Simulation summary

Crystal	Space group	System	Functional	Remark	⁹¹Zr isotropic hyperfine coupling constant [MHz]
monoclinic ZrO2	P21/c	Ca on Zr's site next to Cl on O's site, charge 0, spin 1/2, on the O site with 3 Zr at a mean 2.09 Å, about C1 symmetry, nucleus: Zr with 7 O at 2.05 to 2.25 Å, 4.5 Å from the atom with the most spin	DD-PBE0 on HSE06 geometries	this charge is never the stable one; the isotropic part is numerically unsure by about 3 MHz; the isotropic part lacks core polarization	-6.20
hafnium zirconate (HfZrO<sub>4</sub>)	Pc	Sc on the Hf site complexed with F on the O site, polar orthorhombic phase, Hf and Zr in alternate (001) planes, charge -1, spin 1/2, on the O site with 2 Hf and 1 Zr at a mean 2.11 Å, about C1 symmetry, nucleus: Zr with 6 O at 2.08 to 2.27 Å and 1 F at 2.34 Å, with the most spin	HSE06	hardly checked against measurements for such a metal; much of the isotropic part may be the PAW potential's error; the isotropic part is numerically unsure by about 3 MHz; the orbital term is left out, and may be large; the isotropic part lacks core polarization	63.2